First-principles data

We ran GGA-PBEsol on TiZr3 in Pmm2 and found that its density of states N(E) averaged over approximately EF ± 0.2 eV is 1.154 states/eV per atom, its orientationally averaged unscreened plasma frequency is 3.698 eV and its directionally averaged resistivity–mean free path product is 14.05 10⁻¹⁶ Ω m².

We ran r2SCAN meta-GGA on SrCa₄CdS₆ in C2/m and found that its orientationally averaged effective hole mass (harmonic average) is 0.618 m₀.

When MgZn₄Se₃Te₂ in R3m (+1% biaxial strain in the (0001) plane) is calculated with PET-OMat-S (machine-learned potential) (remark: without LO-TO splitting), the maximum zone-center phonon frequency (no LO-TO splitting) is 299 cm^-1.

When SrPt₃In₂ in P6/mmm is calculated with SCAN, the density of states N(E) averaged over approximately EF ± 0.2 eV is 0.291 states/eV per atom.

We ran GGA-PBEsol on NiCN2 in P-6m2 and found that its density is 4.424 g/cm3, its mean NN distance is 1.440 Å, its a is 3.052 Å, its cell length c is 9.184 Å and its average of the 6 shortest interatomic distances from the Ni site is 2.056 Å.

We ran GGA-PBEsol on Sc₂GeMoO₈ in I4̄ and found that its average volume per atom is 10.4 Å^3/atom.

When ScPt2Cd in I-4m2 (on the lattice of ScPt2In) is calculated with r2SCAN meta-GGA, the bulk resistivity at room temperature is 11.7 micro-ohm cm.

We ran MACE-MPA-0 (machine-learned potential) on Ti₃V₂WRh₃Ga₃ in Imm2 and found that its formation energy from the elements is -0.42 eV per atom.

When MnGa2Se4 in I-42m is calculated with PET-OMat-S (machine-learned potential), the formation energy from the elements is -0.56 eV per atom.

We ran DD-RSH-CAM on Li₂ScBS₄ in I4̄ and found that its theoretical lowest direct bandgap is 4.659 eV.

When Ta₄HfNb₃C₄ in P1 is calculated with r2SCAN meta-GGA, the density of states N(E) averaged over approximately EF ± 0.4 eV is 0.402 states/eV per atom, the Voigt–Reuss–Hill shear modulus is 121.0 GPa, the E_Hill is 310.7 GPa, the Γ-point frequency of the computational cell's topmost phonon branch is 664.9 cm^-1, the alloy formation enthalpy from the C2/m parent compounds TaNbC and TaHfC is -1.279 meV atom⁻¹ and the isotropic Poisson ratio (VRH) is 0.283.

When RhPdAg4 in Pmmm is calculated with r2SCAN meta-GGA, the net magnetization is 0.13 μB/atom.

We ran r2SCAN meta-GGA on Ir₅Al₄Ge in P4/mmm (+2% uniaxial strain along [110]) (remark: doubtful: the k-mesh, or the interpolation on it, may be too coarse; without LO-TO splitting) and found that its maximum zone-center phonon frequency (no LO-TO splitting) is 438 cm^-1.

When LiInS₂ in P4̄m2 is calculated with GGA-PBEsol, the bulk modulus B is 42 GPa.

We ran optB88-vdW on CdTiRuIr in Imm2 and found that its density of states N(E) averaged over approximately EF ± 0.4 eV is 0.863 states/eV per atom.

When Cs₃RbTlBr₅ in P1 is calculated with r2SCAN meta-GGA, the average volume per atom is 45.2 Å^3/atom.